DFT results

| Formula | System | Method | Remark | Result |
|---|---|---|---|---|
| Ca-Zr co-doped wurtzite AlN with 8.33% Ca and 8.33% Zr on the cation sites | (0001) film at -1% biaxial strain, one quasi-random Al40Ca4Zr4N48 cell, single domain | DFT-LDA | not checked against measurements | elastic modulus C11 331 GPa; elastic modulus C12 152 GPa; elastic modulus C13 126 GPa; elastic modulus C33 299 GPa; elastic modulus C44 89 GPa |
| polar Pca2₁ phase of HfO2 with 3.12 cat.% Ca and compensating vacancies on 1.56% of O sites | (001) film at +1% biaxial strain, one quasi-random Hf31CaO63 cell, single domain, axis 1 the long one and 3 along the polarization as counted from fluorite | DFT-LDA | not checked against measurements | elastic modulus C11 375 GPa; elastic modulus C22 392 GPa; elastic modulus C33 376 GPa; elastic modulus C23 127 GPa; elastic modulus C13 120 GPa; elastic modulus C12 142 GPa |